DFT results

- one Fe adatom at the triangular-microfaceted B step of the Au(111) surface: transition-state theory on RPBE with r²SCAN+rVV10's prefactor (remark: the same calculation in r2SCAN+rVV10 missed its lab check on barriers) k_edge per path for hopping along the step foot (T = 25 °C) 8.8e+06 s⁻¹, k_edge per path for hopping along the step foot (T = 100 °C) 1.2e+08 s⁻¹, k_edge per path for hopping along the step foot (T = 250 °C) 2.2e+09 s⁻¹, k_edge per path for hopping along the step foot (T = 400 °C) 1.1e+10 s⁻¹
- single adatom of Hf at a step of type A (square microfacet) on Ir(111): transition-state theory on r²SCAN+rVV10 (remark: this method missed its lab check on barriers) k_edge per path for hopping along the step foot (T = 25 °C) 9.2 s⁻¹, k_edge per path for hopping along the step foot (T = 100 °C) 1800 s⁻¹, k_edge per path for hopping along the step foot (T = 250 °C) 760000 s⁻¹, k_edge per path for hopping along the step foot (T = 400 °C) 2.1e+07 s⁻¹
- a single Mn adatom at an A step (with a square microfacet) of Ru(0001): transition-state theory on RPBE with PBEsol's prefactor (remark: the same calculation in r2SCAN+rVV10 missed its lab check on barriers) k_edge per path for hopping along the step foot (T = 25 °C) 63000 s⁻¹, k_edge per path for hopping along the step foot (T = 100 °C) 2.4e+06 s⁻¹, k_edge per path for hopping along the step foot (T = 250 °C) 1.5e+08 s⁻¹, k_edge per path for hopping along the step foot (T = 400 °C) 1.5e+09 s⁻¹
- Ru monomer at a close-packed step on V(110): transition-state theory on r²SCAN+rVV10 with PBEsol's prefactor (remark: this method missed its lab check on barriers; the program warned about an electronic state) k_edge per path for hopping along the step foot (T = 25 °C) 87000 s⁻¹, k_edge per path for hopping along the step foot (T = 100 °C) 2.8e+06 s⁻¹, k_edge per path for hopping along the step foot (T = 250 °C) 1.4e+08 s⁻¹, k_edge per path for hopping along the step foot (T = 400 °C) 1.3e+09 s⁻¹
- single adatom of Al at a step of type A (square microfacet) on Pd(111): transition-state theory on PBEsol (remark: the same calculation in r2SCAN+rVV10 missed its lab check on barriers; the adatom is metastable, as it's lower once it enters or rearranges the surface) k_edge per path for hopping along the step foot (T = 25 °C) 380 s⁻¹, k_edge per path for hopping along the step foot (T = 100 °C) 43000 s⁻¹, k_edge per path for hopping along the step foot (T = 250 °C) 9.6e+06 s⁻¹, k_edge per path for hopping along the step foot (T = 400 °C) 1.9e+08 s⁻¹
- single adatom of Sn at a step of type A (square microfacet) on Pt(111): transition-state theory on PBEsol (remark: the same calculation in r2SCAN+rVV10 missed its lab check on barriers) k_edge per path for hopping along the step foot (T = 25 °C) 17000 s⁻¹, k_edge per path for hopping along the step foot (T = 100 °C) 770000 s⁻¹, k_edge per path for hopping along the step foot (T = 250 °C) 5.9e+07 s⁻¹, k_edge per path for hopping along the step foot (T = 400 °C) 6.5e+08 s⁻¹
- single adatom of Mo at a step of type A (square microfacet) on Ag(111): transition-state theory on r²SCAN+rVV10 (remark: this method missed its lab check on barriers; the adatom is metastable, as it's lower once it enters or rearranges the surface) k_edge per path for hopping along the step foot (T = 25 °C) 9.3e+07 s⁻¹, k_edge per path for hopping along the step foot (T = 100 °C) 7.2e+08 s⁻¹, k_edge per path for hopping along the step foot (T = 250 °C) 7.5e+09 s⁻¹, k_edge per path for hopping along the step foot (T = 400 °C) 2.7e+10 s⁻¹
- single adatom of Pd at a step of type A (square microfacet) on Ni(111): transition-state theory on RPBE (remark: the same calculation in r2SCAN+rVV10 missed its lab check on barriers) k_edge per path for hopping along the step foot (T = 25 °C) 6.1e+06 s⁻¹, k_edge per path for hopping along the step foot (T = 100 °C) 8.5e+07 s⁻¹, k_edge per path for hopping along the step foot (T = 250 °C) 1.7e+09 s⁻¹, k_edge per path for hopping along the step foot (T = 400 °C) 8.9e+09 s⁻¹